Computed values

Q: What does r2SCAN give for TaW8Mo3 [C2/m]?
A: The CIE 1976 lightness is 80, the CIE a* is 1, the b* coordinate in CIELAB colour space is 2 and the metric chroma C*$_{ab}$ is 3.

Q: What does r2SCAN give for Ba3Mg2In4 [C2/m]?
A: The elastic tensor component C$_{44}$ is 20.6 GPa, the elastic tensor component C$_{55}$ is 10.6 GPa, the elastic tensor component C$_{66}$ is 21.3 GPa, the elastic tensor component C$_{15}$ is -1.4 GPa, the elastic tensor component C$_{25}$ is 1.1 GPa and the elastic tensor component C$_{35}$ is -4.6 GPa.

Task: estimate the r2SCAN result for V2Pd2C [R-3m].
Answer: V 3d contribution to N(E$_{F}$) in states per eV per V atom 1.65, Pd 4d contribution to N(E$_{F}$) in states per eV per Pd atom 0.61 and C 2p contribution to N(E$_{F}$) in states per eV per C atom 0.055

Q: What does r2SCAN+rVV10 give for N2 Pt1 Se2 [C2/m]?
A: The hole effective mass along [100] is 2.8 m₀ and the b-axis hole effective mass is 3.1 m₀.